Calculated properties

Task: estimate the DFT-r2SCAN result for the hafnium zirconium nitride HfZrN₂ (P6₃/mmc).
Answer: volume 11.9 Å³/atom

Task: estimate the OFR2 result for the titanium niobium molybdenum nitride Ti₂NbMoN₄ (P6̄m2).
Answer: density of states within about 0.2 eV of the Fermi level 0.629 states/eV per atom